an isolated neutral Mg–Si atom pair (most stable electronic state found within the spin-unrestricted approach) was studied in scalar-relativistic r2SCAN, where its number of spin-up minus spin-down electrons with the atoms 1.2 Å apart equals 2, its number of spin-up minus spin-down electrons with the atoms 1.3 Å apart equals 2, its number of spin-up minus spin-down electrons with the atoms 1.4 Å apart equals 2, its number of spin-up minus spin-down electrons with the atoms 1.5 Å apart equals 2, its number of spin-up minus spin-down electrons with the atoms 1.6 Å apart equals 2 and its number of spin-up minus spin-down electrons with the atoms 1.8 Å apart equals 2.
Mo(CO)6 adsorbed on a full inhibitor layer of acetic acid (bound by AcOH + OH* → C2H3O2* + H2O; 5.4 per nm²) on amorphous Al2O3 with 7.2 OH per 100 Å² of surface (surface cell area 1.11 nm², p = 10 Pa) was studied in transition-state theory on rev-vdW-DF2//r2SCAN+rVV10 (remark: not checked against measurements; one patch of a glass that a learned potential made; the reference layer relaxed to a lower form; the slab has a lower form; with estimated vibrations), where its log10 θeq of the intact molecule at 250 °C, neglecting reactions equals -9.5.
Within BEEF-vdW on rescaled rev-vdW-DF2 geometries, the W_Sc defect 0.2 Å beneath the Al/Sc-terminated (111) surface of Al3Sc (remark: the same calculation in rev-vdW-DF2 missed its lab check on pure metals) is found to have a substitution energy of W for Sc relative to bulk W and bulk Sc of 1.18 eV and an E_segr from a like site at 4.9 Å depth to this site (negative if exothermic) of -0.73 eV.
B2 ScCu was studied in LAK (remark: not checked against measurements), where its AFS (sum of spin-up and spin-down) equals 34.5 Å⁻², its average Fermi velocity equals 6.15 ×10⁵ m/s and its DOS at EF equals 0.613 states/(eV atom).
A Zn atom (bonded to 4 O; to 5 O without the defect; 2.53 Å from the defect) at an O vacancy (charge 0; the missing O was bonded to 1 In, 1 Ga and 2 Zn; nearest metals Ga at 1.6 Å, In at 1.7 Å, Zn at 2.4 Å, Zn at 2.5 Å and Zn at 3.5 Å) in amorphous indium gallium zinc oxide with an atomic ratio of In:Ga:Zn = 4:1:1 was studied in r2SCAN (remark: not checked against measurements; a learned potential made the glass; with the core hole its sign may differ), where its initial-state contribution to the Zn 1s binding energy shift from the average over Zn atoms in the defect-free film equals 0.52 eV and its initial-state zinc 1s core-electron binding energy minus that of the same atom without the defect equals 0.22 eV.
The reaction AlMe3 → C3H8Al* + H* (by C-H scission; AlMe3 = trimethylaluminium) at a full inhibitor layer of bis(dimethylamino)dimethylsilane (bound by SiMe2(NMe2)2 → SiC6H17N2* + ½ H2; 1.9 per nm²) on bare Ru(0001) (1.57 nm² cell, gas at 10 Pa) was studied in transition-state theory on r2SCAN+rVV10 (remark: not checked against measurements; an unconfirmed saddle; assumes that the H is carried off; other bonds change too; the inhibitors move aside, over an unknown barrier; with estimated vibrations), where its log10(r_net / s⁻¹) per site at 150 °C, competing reactions neglected equals 4.5, its log10(r_net / s⁻¹) per site at 250 °C, competing reactions neglected equals 4.4 and its log10(r_net / s⁻¹) per site at 350 °C, competing reactions neglected equals 4.4.
Co on the Hf site (Co_Hf) in monoclinic HfO2 (spin-3/2 center with charge -2 and roughly C1 symmetry) was studied in PBEsol on HSE06 geometries, where its spin population summed over all Co atoms equals 2.60 electrons, its spin population summed over all Hf atoms equals 0.03 electrons and its spin population summed over all O atoms equals 0.37 electrons.
polar orthorhombic (Pca21) ZrO2 with Be on 3.12% of the cation sites and compensating vacancies on 1.56% of the O sites ((111) film at 0% biaxial strain, one quasi-random Zr31BeO63 cell, single domain, axis 1 the long one and 3 along the polarization as counted from fluorite) was studied in r2SCAN (remark: not checked against measurements), where its piezoelectric coefficient e31 equals -1.77 C/m², its piezoelectric coefficient e32 equals -2.22 C/m², its piezoelectric coefficient e15 equals -0.08 C/m² and its piezoelectric coefficient e24 equals 0.71 C/m².
Within PBE0-D3(BJ)/SMD//B3LYP-D4, the Si(NHSiH3)(NH2)2-NH2 + H3O⁺ acid hydrolysis reaction in water (Si–N cleavage, silicon nitride cluster model) (3 extra explicit H2O, [etchant] = 1 M, associative pathway) (remark: this method missed its lab check) is found to have a G(product complex) − G(separated reactants) at 25 °C of -117.4 kJ mol⁻¹.
Within scalar-relativistic CCSD(T), an isolated pair of neutral Na and Hf atoms (lowest electronic state found, relative to the separate atoms) (remark: not checked against measurements; lacks spin-orbit coupling, which matters here) is found to have a V(r = 0.9 Å) of 138.4 eV, a V(r = 1 Å) of 91.84 eV, a V(r = 1.1 Å) of 61.90 eV, a V(r = 1.2 Å) of 41.98 eV, a V(r = 1.3 Å) of 28.51 eV and a V(r = 1.4 Å) of 19.49 eV.
HfO2:Al,F (antipolar Pbca, Al = 3.12% of cations, F = 1.56% of anions) (fully relaxed, single Hf31AlO63F SQS) was studied in HSE06 on r2SCAN+rVV10 geometries (remark: not checked against measurements), where its ΔE relative to the polar Pca2_1 phase equals -2.2 meV per formula unit.
CdI2-type VI2 was studied in rev-vdW-DF2 (remark: open d shells are described poorly without a U), where its closest I-V contact equals 2.833 Å.
One H2O molecule in organosilicate glass (SiCOH) with CH3/Si = 1 (Si22C22O33H66 model) (at rest in the lowest-energy site of one cell, centered 2.51 Å from the nearest atom of the pristine glass, shortest contact H–O 2.07 Å) was studied in r2SCAN+rVV10 (remark: the glass is a bond-switching model), where its 7th highest harmonic vibrational wavenumber of the guest in the rigid glass equals 140 1/cm, its 8th highest harmonic vibrational wavenumber of the guest in the rigid glass equals 120 1/cm and its 9th highest harmonic vibrational wavenumber of the guest in the rigid glass equals 70 1/cm.
An In atom (with a share of the trapped electrons; neighbours O at 2.04, 2.18, 2.19 and 2.50 Å; nearest metal Ga at 2.94 Å; 4.62 Å from the defect) at an O vacancy holding one H (charge -1; as H on metal; the missing O was bonded to 2 In and 2 Ga; nearest metals In at 2.0 Å, In at 2.3 Å, Ga at 2.3 Å, Ga at 2.3 Å and In at 2.9 Å) in amorphous indium gallium zinc oxide with an atomic ratio of In:Ga:Zn = 3:2:1 was studied in r2SCAN (remark: such values missed their lab check, which had only other elements; a learned potential made the glass; it may ionize in a larger cell; metals trap two of the electrons, and in HSE06 such forms are almost never as stable as charge +1), where its ¹¹⁵In NMR quadrupolar coupling parameter C_Q equals 258 MHz and its quadrupole asymmetry parameter η equals 0.54.
Within PBEsol ΔSCF on r2SCAN geometries, a pair made of the H interstitial and a substitutional N atom (H_i–N_Si) in Si (charge 0, atom: N with 3 Si at 1.83 to 1.84 Å, part of the defect) (remark: such values missed their lab check; one k-point can split like atoms by about 0.3 eV) is found to have a N 1s core-level binding energy shift relative to substitutional N on the Si site in charge state -1 of 0.49 eV.
Within CCSD(T)//PBE0-D3(BJ), the gas-phase reaction SiMe3(vinyl) → SiHMe3 + C2H2 (remark: not checked against measurements) is found to have a ΔH‡ (298 K), one step of 370.4 kJ mol⁻¹.
The crystal surface cut parallel to the (3 2 -1) plane of Ta (#229) (non-reconstructed, misoriented from the (110) plane) was studied in RPBE on rescaled PBEsol geometries (remark: not checked against measurements), where its work function equals 4.00 eV.
Within HSE06 on r2SCAN geometries, an O atom (bonded to 1 In and 2 Zn; 3.40 Å from the defect) at an O vacancy (charge 0; the missing O was bonded to 2 In and 1 Zn; nearest metals Zn at 1.7 Å, In at 1.8 Å, In at 2.2 Å, Zn at 2.7 Å and Zn at 3.1 Å) in non-crystalline InGaZnO4 (remark: such values missed their lab check; a learned potential made the glass) is found to have a ¹⁷O QCC (C_Q) of 4.85 MHz.
Within TASK on r2SCAN geometries, GaN (P63mc) with Sn on 2.78% of the Ga sites (1.2×10²¹ cm⁻³) (periodic array of neutral dopants, at the undoped r2SCAN lattice, no spin-orbit coupling) (remark: not checked against measurements) is found to have a root-mean-square matrix element for electron scattering by dopants, multiplied by the cell volume, at wavevector transfer 0.61 Å⁻¹ and 1.21 eV from the band edge of 180 eV Å³.
Within HISS, an undercoordinated As with one dangling bond, two bonds to Ga and one to Al near the interface of Al2O3-capped, As-terminated GaAs(001) (1.0 Å into the GaAs from interface 2, the lower As-terminated (001) face of GaAs against Al2O3, total charge +1, reaction: As-H + H on an anion → bare As + H2) (remark: one path at one site in one model; the bonds that change differ from those named; an end point may not be fully relaxed; more than one step, with one saddle converged; the path dips below its start; the reactants have a lower arrangement; not checked against measurements) is found to have a ΔE‡ (forward) of 0.50 eV.
Within rev-vdW-DF2, NH3 on the Al/Ni-terminated (110) surface of NiAl is found to have a change in zero-point energy upon adsorption of 0.1 eV, a net adsorbate charge (Bader partitioning of the electron density) of -0.05 e, an adsorption-induced work function change at a coverage of one adsorbate per 0.94 nm² of -1.00 eV and a highest adsorbate normal-mode frequency (harmonic approximation) of 3415 1/cm.
Within PBEsol, interstitial Na in CaF2 (Fm-3m) (in the lowest form on its migration path) (remark: not checked against measurements) is found to have a diagonal component of the isotropic elastic dipole tensor, P11 = P22 = P33 (charge state +1, EF at VBM, positive for lattice expansion) of 5.1 eV.
Within r2SCAN on r2SCAN+rVV10 geometries, a β-Ga2O3 film (C2/m phase, (-201) orientation, free-standing, 6 cation layers) (Miller indices referred to a 12.2 × 3.0 × 5.8 Å cell, 2×1 surface cell, 4 H2O adsorbed per 45 Å² cell on each surface) (remark: not checked against measurements) is found to have an energy relative to the bulk β (C2/m) phase and free H2O at 0 K of -154.3 meV per cation.
Within LDA, (Mg, Hf)-codoped w-AlN with Mg on 8.33% and Hf on 8.33% of cation sites ((0001) growth plane, +2% biaxial strain, one quasi-random Al40Mg4Hf4N48 simulation cell, free of domain walls) (remark: the same calculation in r2SCAN+rVV10 missed its lab check) is found to have a clamped-film piezoelectric coefficient d33,f along the film normal of 11.70 pm/V.